Computed values

formula  system  method  remark  result
vacant O site near the junction of SiO₂ with the (110) surface of Si  within a-SiO₂, 0.6 Å beyond interface 2, first shell of 2 Si  TASK  one site in one model; one charge is only metastable; not converged with the cell's size; the same calculation in HSE06 missed its lab check  Et − Ev (+2/+1), Si -0.32 eV; Et − Ev (+2/0), Si -1.56 eV
interstitial H near the interfaces of HfO₂ over SiO₂ on Si(110)  2.7 Å into the amorphous SiO2 from interface 4, the lower (110) face of Si against SiO2, bonded to 1 O at charge +1, bonded to 1 H at charge -1  TASK  one site in one model; a metastable level in HSE06; the defect moves or rebonds away from this site; its depth differs with its charge; the same calculation in HSE06 missed its lab check  Et − Ev (+1/0), Si 0.09 eV